Simulation summary

formula	case	method	remark	initial-state indium 1s core-electron binding energy minus its mean value in the film without defects [eV]	ΔEB(In 1s, initial state) with respect to the same site in the defect-free cell [eV]
amorphous InGaZnO4 (cooled at 270 K/ps)	In atom (with a share of the trapped electrons; neighbours O at 1.99, 2.20 and 2.21 Å; nearest metal Zn at 2.53 Å; 4.02 Å from the defect) at interstitial H (charge -1; as a hydroxyl; nearest metals Zn at 2.1 Å, Ga at 2.3 Å, Ga at 2.5 Å, In at 2.9 Å and In at 3.2 Å)	DFT-r2SCAN	not checked against measurements; a learned potential made the glass; metals trap two of the electrons, and in HSE06 such forms are almost never as stable as charge +1; includes a lasting rearrangement of the glass; without the cell's charged background, about 0.2 eV higher per unit of positive charge; with the core hole its sign may differ	0.40	0.04
amorphous In-Ga-Zn oxide (In:Ga:Zn = 2:1:1)	In atom (bonded to 5 O; to 6 O without the defect; 2.32 Å from the defect) at an O vacancy holding two H (charge +2; as one H on metal and a hydroxyl; the missing O was bonded to 3 In; nearest metals In at 1.9 Å, In at 2.1 Å, In at 2.3 Å, In at 3.1 Å and Ga at 3.3 Å)	DFT-r2SCAN	not checked against measurements; a learned potential made the glass; without the cell's charged background, about 0.2 eV higher per unit of positive charge; with the core hole its sign may differ	0.30	-0.03
amorphous InGaO_x (In/Ga = 3/1)	In atom (bonded to 5 O; 3.13 Å from the defect) at interstitial H (charge -1; as a hydroxyl; nearest metals In at 2.6 Å, In at 2.7 Å, In at 2.8 Å, In at 2.9 Å and In at 3.1 Å)	DFT-r2SCAN	not checked against measurements; a learned potential made the glass; it may ionize in a larger cell; metals trap two of the electrons, and in HSE06 such forms are almost never as stable as charge +1; without the cell's charged background, about 0.2 eV higher per unit of positive charge; with the core hole its sign may differ	0.09	0.05
amorphous In-Zn oxide (In:Zn = 2:1)	In atom (bonded to 6 O; 3.41 Å from the defect) at an O vacancy (charge +2; the missing O was bonded to 4 In; nearest metals In at 2.0 Å, In at 2.1 Å, In at 2.3 Å, In at 2.6 Å and In at 3.4 Å)	DFT-r2SCAN	not checked against measurements; a learned potential made the glass; without the cell's charged background, about 0.2 eV higher per unit of positive charge; with the core hole its sign may differ	0.05	0.04
amorphous In₂O₃	In atom (bonded to 6 O; 3.76 Å from the defect) at interstitial H (charge -1; as a hydroxyl; nearest metals In at 2.6 Å, In at 2.6 Å, In at 2.8 Å, In at 2.9 Å and In at 3.0 Å)	DFT-r2SCAN	not checked against measurements; a learned potential made the glass; it may ionize in a larger cell; metals trap two of the electrons, and in HSE06 such forms are almost never as stable as charge +1; includes a lasting rearrangement of the glass; without the cell's charged background, about 0.2 eV higher per unit of positive charge; with the core hole its sign may differ	0.36	0.09